Calculated properties

ωB97X-D3(BJ) predicts that gaseous AgCl(C2H4) (name: chloro(ethylene)silver) has an Ag–Cl distance of 2.283 angstrom, an Ag–C distance (center to ligand) of 2.277 angstrom and a C2H4-Ag-Cl angle of 180 degrees.

transition-state theory on RPBE with r2SCAN+rVV10's prefactor predicts that a single Ge adatom on Ir(111) (remark: the same calculation in r2SCAN+rVV10 missed its lab check on barriers) has a hopping rate per path in the easiest direction at 25 °C of 3.8e+09 s⁻¹, a hopping rate per path in the easiest direction at 100 °C of 1.4e+10 s⁻¹ and a hopping rate per path in the easiest direction at 250 °C of 6.1e+10 s⁻¹.

LAK on r2SCAN geometries predicts that a Zn atom (bonded to 4 O; 3.73 Å from the defect) at an O vacancy holding two H (charge +2; as one H on metal and a hydroxyl; the missing O was bonded to 3 In and 1 Zn; nearest metals In at 2.0 Å, In at 2.5 Å, In at 2.6 Å, Zn at 2.6 Å and In at 3.6 Å) in amorphous multicomponent oxide with In, Ga and Zn cations in a mole ratio of 5:1:3 (remark: such values missed their lab check; a learned potential made the glass; the sign means little, as η is near 1) has a ⁶⁷Zn NQCC (C_Q) of 24.0 MHz.

PW6B95-D3(BJ)//ωB97X-D3(BJ) predicts that the reactant complex of the gas-phase oxidative addition Ir(acac)(CO) + HI → IrH(acac)I(CO) (singlet; acac: acetylacetonate) (remark: not checked against measurements) has a H − H(separated reactants) at 298 K of -122.0 kJ/mol.

CCSD(T)//PBE0-D3(BJ) predicts that the gas-phase reaction SiMeCl3 + HF → SiFCl3 + CH4 has a 298 K reaction enthalpy of -122.6 kJ/mol.

ωB97M-V//ωB97X-D3(BJ) gives the gas-phase dissociation Mo(NtBu)(NMe2)2⁻ → Mo(NMe2)2 + NtBu⁻ (remark: not checked against measurements; the double hybrid and the other functionals disagree) a dissociation energy D_0 of 4.97 eV.

r2SCAN+rVV10//rev-vdW-DF2 predicts that the reaction AlH3(N(CH3)3)* → AlH3* + N(CH3)3* on Al-terminated θ-CuAl2(001) precovered with 1.1 acac per nm² (1.83 nm² cell, acac: acetylacetonate) (remark: the same calculation in rev-vdW-DF2 missed its lab check on clean surfaces' barriers; only an estimate, as no saddle converged) has an activation energy from the adsorbed reactant of 1.14 eV and an apparent activation energy relative to the gas-phase reactant of -0.72 eV.

r2SCAN on r2SCAN+rVV10 geometries predicts that a Si atom (in C3H9Si; bonded to 3 C, and to 3 W of the surface) of the adsorbed product of the step SiMe3(NMe2) → SiMe3* + NMe2* on adsorbate-free W (110) facet (coverage 0.88 per nm²) (remark: the product may have lower forms) has a net Bader charge of the silicon atom in the ground state of 1.74 e, an atoms-in-molecules (AIM) charge on Si with the core vacancy present and its charge counted of 0.88 e and a change in adsorbate Bader electron population from the ground state to the core-hole state (overestimates electron transfer) of 0.90.

transition-state theory on r2SCAN+rVV10 gives the reaction O-[C4H12NSi]* + Hf(OiPr)4 → O-Hf(OiPr)3* + [C4H12NSi]OiPr (Hf(OiPr)4 = tetraisopropoxohafnium) at a full inhibitor layer of bis(dimethylamino)dimethylsilane (bound by SiMe2(NMe2)2 + H* → SiC4H12N* + C2H7N; 2.1 per nm²), less one molecule per cell, on a-SiO2 with an OH site density of 4.1 sites/nm² (1.45 nm² cell, gas at 10 Pa) (remark: not checked against measurements; an unconfirmed saddle; crowded by its periodic images; one patch of a glass that a learned potential made; the reference layer relaxed to a lower form; the slab has a lower form; with estimated vibrations) a log₁₀ of the net reaction rate per surface site (s⁻¹) at 150 °C, side reactions ignored of -9.8, a log₁₀ of the net reaction rate per surface site (s⁻¹) at 250 °C, side reactions ignored of -8.8 and a log₁₀ of the net reaction rate per surface site (s⁻¹) at 350 °C, side reactions ignored of -8.1.

rev-vdW-DF2//r2SCAN+rVV10 gives the etch step (*N)2GeF2 + HF(g) + H2O(g) → (*N)GeF3···*NH + H2O(g) (HF adding across the Ge-N back bond, with H2O as the proton's relay; once the site has reacted with 1 HF; Ge in place of the reacting Si atom; the site also has a dative bond to *NH2) on NH2/NH-terminated β-Si3N4(0001) (6.0 NH2/nm², 6.0 NH/nm²) (1.50 nm² cell) (remark: not checked against measurements; a lower adsorbed state, with the proton already passed, may exist) an E(slab with both reactants co-adsorbed) − E(slab) − ΣE(isolated molecules) of -1.23 eV.

rev-vdW-DF2 gives Rh(111) under a methylated silica monolayer that faces it with 2 metal-bound oxygens and 2 hydroxyl groups per Si8O12 cell (a model of a low-k dielectric) (remark: not checked against measurements; an idealized interface) an energy gained as the hydroxylated monolayer bonds to the metal and releases H2 (positive if favorable) of 0.225 J/m².

r2SCAN+rVV10 gives a B atom (in BCl2; bonded to 2 Cl, and to N of the surface) of reacted BCl3 (split into BCl2 (on N) and Cl (on Ga)) on clean GaN(10-10) surface (coverage 1.01 per nm²) (remark: other products may be lower) a d_B-Cl of 1.79 angstrom, a B(adsorbate)-N(surface) bond distance of 1.40 angstrom and a height relative to the topmost heavy atom of the surface before adsorption of 1.4 angstrom.

PBEsol + Boltzmann transport with a constant relaxation time gives Hf5Si3 (P63/mcm) (r2SCAN structure) (remark: the same calculation in r2SCAN missed its lab check on Hall coefficients for a constant mean free path; the mean Hall coefficient's sign depends on the scattering that is assumed) an ordinary Hall coefficient for B ∥ a and ω_cτ ≪ 1 at 295 K (R_H < 0 for electrons) of -0.769 ×10⁻¹⁰ m³/C, a low-field ordinary Hall coefficient R_H at 295 K for B ∥ c of 6.43 ×10⁻¹⁰ m³/C and an ordinary ⟨R_H⟩ (295 K, B → 0, orientation average) of 1.63 ×10⁻¹⁰ m³/C.

DD-PBE0 on HSE06 geometries predicts that iron on the gallium site in InGaZnO4 (P2/m) (Ga and Zn ordered in rows, charge 0, spin 5/2, about Cs symmetry, nucleus: O with 1 Fe at 1.97 Å and 3 In at 2.20 to 2.23 Å, 1.97 Å from the atom with the most spin) has an a_iso(¹⁷O) of -12.7 MHz, an anisotropic part b of the ¹⁷O hyperfine interaction (A∥ = a_iso + 2b) of -2.28 MHz, a ¹⁷O nuclear quadrupole coupling e²Qq/h of -0.55 MHz and a Voronoi spin population of the atom of 0.125 electrons.

HISS gives a Ga vacancy with added H near the interface of amorphous SiO2 on amorphous InGaZnO4 (model 2) (2.4 Å into the amorphous InGaZnO4 from interface 1) (remark: one site in one model; a metastable level in HSE06; the defect moves or rebonds away from this site; includes a wider rearrangement of the stack; the same calculation in HSE06 missed its lab check) a +2/+1 CTL referenced to the VBM of amorphous InGaZnO4 of 2.27 eV and a +1/0 CTL referenced to the VBM of amorphous InGaZnO4 of 1.84 eV.

r2SCAN+rVV10//rev-vdW-DF2 predicts that the reaction Al(acac)* → Al* + acac* on Mo(321) (acac: acetylacetonate) (remark: this method puts whole depositions too far uphill) has a reaction energy with each species adsorbed separately of -0.16 eV.

r2SCAN+rVV10 gives the reaction Ni(CH3COO)2* + 2 H* (on O) → Ni vacancy holding 2 H + Ni(CH3COO)2(g) at a top Ni atom (originally bonded to 5 O) on clean NiO(100) surface (1.38 nm² cell) (remark: not checked against measurements; a structure isn't fully relaxed; another spin state is close in energy) a desorption energy of the volatile etch product of 3.27 eV.

r2SCAN+rVV10 on rescaled r2SCAN geometries predicts that one F atom captured by the N monovacancy in ZrN (Fm-3m) (F next to 6 Zr, including the vacancy's formation, F taken from HF with release of H2, removed N referred to the pure element) (remark: not checked against measurements) has a solution energy without ZPE correction of 3.18 eV and a ZPE-corrected solution energy (ZPE from r2SCAN) of 3.11 eV.

scalar-relativistic r2SCAN predicts that a neutral Br atom interacting with a second neutral Br atom in vacuum (lowest electronic state found, spin-unrestricted) has a total spin squared ⟨S²⟩ at an interatomic distance of 1.3 Å of 0.00, a total spin squared ⟨S²⟩ at an interatomic distance of 1.4 Å of 0.00, a total spin squared ⟨S²⟩ at an interatomic distance of 1.5 Å of 0.00, a total spin squared ⟨S²⟩ at an interatomic distance of 1.6 Å of 0.00, a total spin squared ⟨S²⟩ at an interatomic distance of 1.8 Å of 0.00 and a total spin squared ⟨S²⟩ at an interatomic distance of 2 Å of 0.00.

ωB97X-D3(BJ) gives the pre-reaction complex of the gas-phase oxidative addition Rh(CH2CHCH2)(CO) + CH3CH2I → Rh(CH2CHCH2)(C2H5)I(CO) (singlet) a C-I bond length (bond that breaks during the reaction) of 2.13 angstrom, a MBO(C–I) for the bond broken during the reaction of 1.00, a Rh–C separation for the bond created by the reaction of 3.75 angstrom, a MBO of the Rh–C bond that forms in the reaction of 0.00, a Rh–I separation for the bond created by the reaction of 2.58 angstrom and a MBO of the Rh–I bond that forms in the reaction of 0.51.

CCSD(T)//ωB97X-D3(BJ) predicts that dissociative electron capture by gaseous ZrOBr to give ZrO + Br⁻ (remark: not checked against measurements; some of this molecule's thresholds have a large triples correction; a ground state's spin is unsure) has a thermodynamic threshold energy at 0 K of 0.81 eV.

r2SCAN+rVV10//rev-vdW-DF2 gives NbI5 (P-1) (remark: not checked against measurements; has imaginary modes) a formation energy per atom (from solid Nb and I₂ gas) of -0.9 eV per atom.

r2SCAN-D4/SMD//B3LYP-D4 with no outer waters predicts that the aqueous conversion of [Ga(H2PO4)(OH)(H2O)4]⁺ (octahedral, singlet, ligand bound by 1 phosphoryl O, protonated at phosphoryl O ×2) to [Ga(HPO4)(H2O)4]⁺ (octahedral, singlet, ligand bound by 2 phosphoryl O, protonated at phosphoryl O) (balanced by liquid water; ligand, in any protonation state: phosphate) (remark: not checked against measurements) has a standard free energy change ΔG° at 25 °C of 23.9 kJ/mol.

rev-vdW-DF2 predicts that SiH2Cl2/TiN(100), clean surface (coverage 0.86 per nm², reacted: split into SiH2Cl (on Ti) and Cl (on Ti), 1 Si-Cl bond opened) (remark: the same calculation in r2SCAN+rVV10 missed its lab check; other products may be lower) has an adsorption energy of the reacted state relative to the gas-phase molecule (negative if exothermic) of -1.60 eV.